DFT results

monoclinic PbSSeSn (P2/m, no. 10), Bi-on-Pb substitution (Bi_Pb) (next to 4 S and 2 Se), 1/8 substitution by vdW-DF3-opt2 (remark: doubtful: it includes the strain energy of another functional's geometry) => energy of substitution 0.8 eV
Ga4NPAs2 (Pmm2), Sb substituting for N, 1 in 4 by PBEsol => energy of substitution -0.1 eV
Lu2Si2O7 (C2/m), Cu substituting for Si, 1 in 6 by r2SCAN+rVV10 (remark: doubtful: it includes the strain energy of another functional's geometry) => energy of substitution 10.6 eV
LiNbO3-type ZnSnO3 (R3c), Pd substituting for Sn, 1 in 8 by MS1 (remark: doubtful: it includes the strain energy of another functional's geometry) => energy of substitution 3.8 eV
monoclinic As5GaIn5Sb (Cm, no. 8), S-on-As substitution (S_As) (site 1 of 5), 1/15 substitution by r2SCAN (remark: doubtful) => energy of substitution -0.1 eV
tetragonal In-Ga-Bi compound In6GaBi (P4/mmm, no. 123), Mg-on-In substitution (Mg_In) (next to 4 Ga and 8 In), 1/24 substitution by PBEsol => energy of substitution -0.2 eV
hexagonal yttrium zinc telluride (Y6ZnTe2) (P-62m, no. 189), Se-on-Te substitution (Se_Te), 1/6 substitution by r2SCAN+SOC (remark: doubtful: it includes the strain energy of another functional's geometry) => energy of substitution -0.2 eV
hexagonal barium zirconium ruthenium oxide (Ba3ZrRu2O9) (P6_3/mmc, no. 194), Ag-on-Ru substitution (Ag_Ru), 1/4 substitution by MS0 (remark: doubtful: it includes the strain energy of another functional's geometry) => energy of substitution 3.9 eV
Pd3NiSe8 (C2/m), S substituting for Se (site 2 of 3), 1 in 24 by OFR2 (remark: doubtful: it includes the strain energy of another functional's geometry) => energy of substitution 0.1 eV
rhombohedral C2K2MgO6 (R-3m, no. 166), B-on-C substitution (B_C), 1/8 substitution by BLYP (remark: doubtful: it includes the strain energy of another functional's geometry) => energy of substitution -1.4 eV
6H-SZn, As-on-Zn substitution (As_Zn) (site 2 of 3), 1/24 substitution by PBEsol (remark: doubtful: the cell isn't fully relaxed) => energy of substitution 3.8 eV
tetragonal ordered HfIrCoIn0.5Al0.5 (P-4m2, no. 115), Rh-on-Co substitution (Rh_Co), 1/8 substitution by BEEF-vdW (remark: doubtful: it includes the strain energy of another functional's geometry) => energy of substitution -0.9 eV